DFT results

r²SCANh predicts that PbZn₁₆Ti₇O₃₂ (C2/m, monoclinic) has a computed band gap of 2.93 eV.
r²SCAN gives MgCdZn₂Te₄ (I4̄, tetragonal) a computed band gap of 1.86 eV.
Experimentally, BaMoO4 (I41/a) has an optical gap of 4.3 eV (scheelite, powder, solid-state synthesis at 900 C, crystallite size 154 nm, UV-Vis absorption). HSE06 gives scheelite-type BaMoO₄ (I4₁/a, tetragonal) a computed band gap of 5.58 eV.
HSE06 predicts that SnGeO4 (I41md) has a computed band gap of 3.15 eV.
HSE06 gives YCu₂ScTe₄ (P2/m, monoclinic) a computed band gap of 0.73 eV.
DD-r²SCANH with spin-orbit coupling gives InClF₂ (P4₂/mnm, tetragonal) a computed band gap of 6.40 eV.
DD-r²SCANH with spin-orbit coupling predicts that As4S5 (P21/m) has a computed band gap of 2.93 eV.
HSE06 gives La₇LuTa₈O₈N₁₆ (Cm, monoclinic) a computed band gap of 2.10 eV.
In the lab, Cd2P2Se6 (R-3) shows a band gap of 2.28 eV (rhombohedral). HSE06 predicts that Cd₂P₂Se₆ (R3̄, rhombohedral) has a computed band gap of 2.14 eV.
HSE06+D3 gives CdGaAsS (R3m, rhombohedral) a computed band gap of 1.60 eV.
r²SCAN predicts that TiVMo₂ (Fm3̄m, cubic) has a computed band gap of 0.00 eV.
r²SCAN predicts that Sc6AsSe5 (C2/m) has a computed band gap of 0.00 eV.
r²SCANh predicts that Rb₄LaBi(IO₃)₁₀ (C2, monoclinic) has a computed band gap of 4.41 eV.
HSE06 predicts that ZnTiN₂ (Pna2₁, orthorhombic) has a computed band gap of 3.60 eV.
r²SCANh gives Ca₇CuPd₈Te₈O₄₈ (P1̄, triclinic) a computed band gap of 1.96 eV.
HSE06 predicts that CaHf₁₅O₃₁ (P1, triclinic) has a computed band gap of 4.90 eV.
When Ca3N2 (α, anti-bixbyite, Ia-3) is measured, the band gap is 1.55 eV. HSE06 predicts that Ca3N2 (R-3c) has a computed band gap of 1.74 eV.
r²SCAN+rVV10 gives ZnZrNb₂O₈ (P2, monoclinic) a computed band gap of 3.73 eV.
Experimentally, BiMn2O5 (Pbam) has a band gap of 1.2 eV (approximate value). HSE06 predicts that BiMn₂O₅ (Pbam, orthorhombic) has a computed band gap of 2.79 eV.
r²SCAN+U predicts that CaZrMo(PO₄)₃ (R3c, rhombohedral) has a computed band gap of 3.43 eV.
PBE0 gives TiSnF₆ (Fm3̄m, cubic) a computed band gap of 4.94 eV.
PBEsol predicts that CuAsTe (Pnma, orthorhombic) has a computed band gap of 0.00 eV.
HSE06 gives Ca₃V₅O₁₂ (Ia3̄d, cubic) a computed band gap of 1.91 eV.
G0W0 with spin-orbit coupling predicts that Ag₂Ga₂Te₃Se (C2, monoclinic) has a computed band gap of 1.18 eV.